DFT results

When HfCl4 adsorbed on a full inhibitor layer of methanethiol (bound by MeSH + OH* → CH3S* + H2O; 3.3 per nm²) on a-HfO$_2$ (6.7 OH/nm²) (at a gas pressure of 10 Pa, in a 1.19 nm² simulation cell) is calculated with transition-state theory on rev-vdW-DF2//r²SCAN+rVV10 (remark: not checked against measurements; one patch of a glass that a learned potential made; with estimated vibrations), the log₁₀ of the equilibrium fractional surface coverage of the undissociated molecule at 250 °C, reactions excluded is -2.1. When (tert-butylimido)tris(dimethylamido)tantalum adsorbed on a full inhibitor layer of (dimethylamino)trimethylsilane (bound by SiMe3(NMe2) + H* → SiC3H9* + C2H7N; 2.8 per nm²), less one molecule per cell, on a-SiO$_2$ (4.1 OH/nm²) (at a gas pressure of 10 Pa, in a 1.45 nm² simulation cell) is calculated with transition-state theory on optB88-vdW//r²SCAN+rVV10 (remark: not checked against measurements; one patch of a glass that a learned potential made; the slab has a lower form; with estimated vibrations), the log₁₀ of the equilibrium fractional surface coverage of the undissociated molecule at 250 °C, reactions excluded is -6.5. We ran transition-state theory on optB88-vdW//r²SCAN+rVV10 on WOCl4 adsorbed on a full inhibitor layer of aniline (bound by aniline → C6H6N* + ½ H2; 4.5 per nm²) on bare TiN(100) (1.78 nm² cell, gas at 10 Pa) (remark: not checked against measurements; the adsorbed precursor is ionized, so this holds only at about one per cell; with estimated vibrations) and found that its log₁₀ of the equilibrium fractional surface coverage of the undissociated molecule at 400 °C, reactions excluded is -6.2. When tris(cyclopentadienyl)lanthanum adsorbed on a full inhibitor layer of aniline (bound by aniline → C6H6N* + ½ H2; 2.7 per nm²), less one molecule per cell, on bare W(110) (1.48 nm² cell, gas at 10 Pa) is calculated with transition-state theory on r²SCAN+rVV10 (remark: not checked against measurements; with estimated vibrations), the log₁₀ of the equilibrium fractional surface coverage of the undissociated molecule at 250 °C, reactions excluded is 0.0.